* orthorhombic palladium monosilicide (space group Pnma, orthorhombic), 0.2 at.% excess Pd: r2SCAN + transition-state theory with r2SCAN vibrations (remark: this method missed its lab check on diffusion in compounds; a lower path may exist) Arrhenius activation energy of the a-axis net-transport diffusion coefficient (not the tracer one) of Pd at 300 °C 1.34 eV, base-10 logarithm of the net-transport diffusion coefficient of palladium along [100], as distinct from its tracer value, in cm²/s at 100 °C -24.5, base-10 logarithm of the net-transport diffusion coefficient of palladium along [100], as distinct from its tracer value, in cm²/s at 300 °C -18.2, base-10 logarithm of the net-transport diffusion coefficient of palladium along [100], as distinct from its tracer value, in cm²/s at 400 °C -16.5, pre-exponential term D0 of Pd diffusion along [100] (net transport, not tracer) 4e-07 cm²/s, ΔV* for Pd diffusion ∥ a (net transport, not tracer) -0.61 atomic volumes
* Pd2Si (space group P-62m), 0.2 at.% excess Si: RPBE + transition-state theory with r2SCAN vibrations (remark: the same calculation in r2SCAN missed its lab check on diffusion in compounds; the crystal distorts easily, so it may depend on the cell; a lower path may exist) activation energy for net-transport (non-tracer) diffusion of Pd in the basal plane at 300 °C 1.13 eV
* trigonal Pd2Al3 (space group P-3m1, trigonal), 0.2 at.% excess Al: RPBE + transition-state theory with r2SCAN vibrations (remark: the same calculation in r2SCAN missed its lab check on diffusion in compounds; a lower path may exist) activation energy for net-transport (non-tracer) diffusion of Pd along the c axis at 300 °C 2.72 eV, log₁₀ of the c-axis Pd diffusivity for net mass transport (not the tracer diffusivity) in cm²/s at 100 °C -38.3, log₁₀ of the c-axis Pd diffusivity for net mass transport (not the tracer diffusivity) in cm²/s at 300 °C -25.4, log₁₀ of the c-axis Pd diffusivity for net mass transport (not the tracer diffusivity) in cm²/s at 400 °C -21.9
* PdAl (space group P213), stoichiometric crystal: PBEsol + transition-state theory with r2SCAN vibrations (remark: the same calculation in r2SCAN missed its lab check on diffusion in compounds) activation energy for net-transport (not tracer) diffusion of Pd at 300 °C 3.68 eV, log10 of the mass-transport (non-tracer) diffusion coefficient of Pd in cm²/s at 100 °C -49.8, log10 of the mass-transport (non-tracer) diffusion coefficient of Pd in cm²/s at 300 °C -32.5, log10 of the mass-transport (non-tracer) diffusion coefficient of Pd in cm²/s at 400 °C -27.7